DFT results

When InZn2Zr [No. 123] is calculated with r²SCAN, the K0 is 102 GPa. When Li2CdCl4 [Imma] is calculated with r²SCAN+rVV10, the K0 is 33 GPa. When NbTi5 [No. 8] is calculated with r²SCAN, the K0 is 114 GPa. We ran r²SCAN on Sc2Y3Ge3 [No. 193] and found that its K0 is 80 GPa.